Computed values

Formula	Symmetry	System	Method	Result
GdSiO	R3̄m	-	r2SCAN	V/N 17.8 Å^3/atom
Y₈C₃OSe₄	R3̄m	-	r2SCAN	phonon energy at which the cumulative resistivity at 77 K reaches 50% of its total 17 meV
Zn2O(SO4)	C2/m	-	r2SCAN	formation energy from the elements -1.57 eV per atom
anti-Ruddlesden-Popper Ba₄Sb₂O	-	p-type conduction	HSE06+SOC	thermopower S with 1e+18 carriers/cm³ at 900 K 541 μV/K; thermopower S with 1e+19 carriers/cm³ at 900 K 363 μV/K; thermopower S with 1e+20 carriers/cm³ at 900 K 183 μV/K; thermopower S with 1e+21 carriers/cm³ at 900 K 79 μV/K
BiCO3	R-3m	-	r²SCAN+rVV10	average Bi vibrational frequency ωav 85 cm⁻¹; average C vibrational frequency ωav 1002 cm⁻¹; average O vibrational frequency ωav 485 cm⁻¹
Nd(ClO₄)₃	P6₃/m	-	r2SCAN	optical permittivity ε_opt 2.54; ε_ion 3.75; refraction index 1.59; linear birefringence 0.044; sub-bandgap reflectance 0.053; high-frequency polarizability α∞ 17.9 Å³ per formula unit
ScAlO3	R-3	electrons	HSE06+SOC	thermopower S with 1e+18 carriers/cm³ at 600 K -829 μV/K; thermopower S with 1e+19 carriers/cm³ at 600 K -631 μV/K; thermopower S with 1e+20 carriers/cm³ at 600 K -432 μV/K; thermopower S with 1e+21 carriers/cm³ at 600 K -236 μV/K
Ca₂PtO₄	Cmmm	conduction electrons	HSE06+SOC	thermopower S with 1e+18 carriers/cm³ at room temperature -656 μV/K; thermopower S with 1e+19 carriers/cm³ at room temperature -458 μV/K; thermopower S with 1e+20 carriers/cm³ at room temperature -265 μV/K; thermopower S with 1e+21 carriers/cm³ at room temperature -105 μV/K
Bi₃NF₆	Pbcm	-	r2SCAN	wavenumber of the most intense infrared band 454 cm⁻¹; highest infrared intensity among the vibrational modes 917 km/mol; sum of IR intensities 5150 km/mol; highest polar LO phonon frequency 608 cm⁻¹
LaCuOS	P4/nmm	-	r2SCAN	ω_max 561 cm⁻¹; highest zone-center longitudinal optical phonon frequency 561 cm⁻¹; average phonon wavenumber 207 cm⁻¹; Debye temperature from the mean phonon frequency 397 K; maximum phonon gap width Δω_max 0 cm⁻¹; zero-point energy 38.5 meV atom⁻¹
Ag2MgMnO4	P2/m	-	r²SCAN+U	1D u_rms(Ag) at 0 K 0.039 Å; 1D u_rms(Mg) at 0 K 0.048 Å; 1D u_rms(Mn) at 0 K 0.035 Å; 1D u_rms(O) at 0 K 0.051 Å
CaCd₂Sb₂	P3̄m1	p-type conduction	HSE06+SOC	thermopower S with 1e+18 carriers/cm³ at room temperature 311 μV/K; thermopower S with 1e+19 carriers/cm³ at room temperature 170 μV/K; thermopower S with 1e+20 carriers/cm³ at room temperature 81 μV/K